DFT results

Task: estimate the r²SCAN ΔSCF on r²SCAN+rVV10 geometries result for an F atom (bonded to C, and to Hf of the surface) of intact adsorbed hexafluorobutadiene on clean monoclinic HfO<sub>2</sub>(-111) slab (coverage 0.76 per nm²) (remark: not checked against measurements; at best metastable, as a reacted form is lower).
Answer: F 1s BE relative to that of F bound to C in C<sub>4</sub>F<sub>6</sub> vapor (1.31 Å from the adjacent heavy atom) -3.10 eV, initial-state part of the F 1s shift (relative to F bonded to C in gaseous C4F6, 1.31 Å from its heavy neighbour) -1.17 eV and final-state (screening) part of the F 1s shift (relative to F bonded to C in gaseous C4F6, 1.31 Å from its heavy neighbour) -1.93 eV